DFT results

At the r²SCAN level, a Cs-on-K substitution (Cs_K) (next to 7 K and 4 P) in K5AuP2 (space group P63/mmc) (1/30 substitution) shows a ΔE_sub of 0.08 eV.
At the r²SCAN level, a neutral Pd antisite on the Si site (Pd_Si) in Pd4Ni2Ge2Si (space group Amm2) (36-site supercell) shows an average outward displacement of the defect's nearest neighbors of 0.150 Å and a maximum host-atom displacement Δr_max of 0.557 Å.
According to HSE12, a neutral Rh vacancy (V_Rh) (next to 4 Ni and 8 Rh) in Rh3Ni2 (space group I4/mmm) (25-site supercell) (remark: doubtful: the cells may be in different spin or electronic states, so their differences needn't come from the stated change) has a mean density of states in a window of roughly ±0.4 eV centred on E_F of 0.769 states/eV per atom.
According to HSE, a (10-10) slab of SrIrZn2 (space group P63/mmc) (film thickness 11.2 Å) (remark: doubtful: it includes the strain energy of another functional's geometry) has a surface energy σ of 0.95 J/m^2.
According to r²SCAN, HfZrCTe (space group P63mc) has a cell parameter a of 3.540 Å and a c-axis length of 13.19 Å.
At the HSE level, Pb4At7I (space group Cm) shows a calculated band gap of 2.23 eV.
At the DFT-LDA level, a (110) slab of NbW2Mo4 (space group Fmmm) (film thickness 3.9 Å) shows a mean density of states in a window of roughly ±0.2 eV centred on E_F of 1.125 states/eV per atom.
At the r2SCAN+D3(BJ) level, a 2D sheet of PtSSe (space group P-3m1) (4 ML) shows an ionization potential (IP) of 4.57 eV.
At the r2SCAN+rVV10+SOC level, Zn substituting for Ga in HfFeCoGa (space group F-43m) (1 in 8) (remark: doubtful: it includes the strain energy of another functional's geometry) shows a ΔE_sub of 1.07 eV.
At the MS-B86bl level, a neutral O vacancy (V_O) (site 1 of 2) in LiCO2 (space group P21/c) (pure-element reservoirs, 32-atom supercell) (remark: doubtful: it includes the strain energy of another functional's geometry) shows an energy of formation of 4.80 eV.
According to GGA-PBEsol, a neutral As vacancy (site 3 of 3) in In4Ga2As3Sb3 (space group Pm) (24-atom cell) has a mean density of states in a window of roughly ±0.4 eV centred on E_F of 0.184 states/eV per atom.
At the GGA-PBEsol level, the (100) surface of Ti2PdZn (space group I4/mmm) (3.8 Å film) (remark: doubtful: the average over energy may be far from the value at the Fermi level itself, and can even change the other way) shows a mean density of states in a window of roughly ±0.2 eV centred on E_F of 1.235 states/eV per atom.